Simulation summary

Formula & Symmetry & Case & Method & Remark & Result \\
\hline
CuIrTi$_{4}$ & P4/mmm & - & SevenNet-l3i5 (machine-learned potential) & - & volume 15.7 Å^3/atom \\
MgCd4Zn3S8 & Pm & - & PBEsol & - & calculated widest DOS gap near the Fermi level E$_{F}$ 1.347 eV; calculated gap between the highest occupied and lowest unoccupied levels 1.347 eV \\
Al$_{4}$AsBiPSb & Pm & - & PBEsol0 & - & calculated energy band gap 1.32 eV \\
AgCd$_{2}$GaSe$_{4}$ & Pm & Ge$_{Ga}$ defect, 1/4 substitution & r²SCAN & - & a 6.939 Å; unit-cell parameter b 4.309 Å; length of lattice vector c 7.319 Å; average bond length at the dopant site (4 nearest neighbors) 2.696 Å; atomic volume change ΔΩ/Ω$_{0}$ 0.439 % \\
Al$_{2}$GaInS$_{2}$Se$_{2}$ & Cm & - & HSE06+D3 & doubtful: the cell and its end members may not have kept one structure & ΔH$_{mix}$ relative to In$_{3}$GaSe$_{2}$S$_{2}$ (Cm) and Al$_{3}$GaSe$_{2}$S$_{2}$ (Cm) -5.613 meV atom⁻¹ \\
CuGaHf & P$\bar{6}$2m & - & PET-OMat-S (machine-learned potential) & - & E$_{form}$ -0.37 eV/atom \\
MgO$_{2}$V & I4$_{1}$/amd & Ti$_{V}$ defect, 1/8 substitution & r²SCAN & - & net spin magnetisation per cell 1 μ_B; maximum local spin moment 2.306 μ_B \\
BaMnO$_{8}$S$_{2}$ & P321 & neutral Mn$_{S}$ defect, supercell of 36 atoms & r²SCAN & - & average outward relaxation of the first-neighbor shell around the defect 0.192 Å; largest displacement of a host atom 0.725 Å \\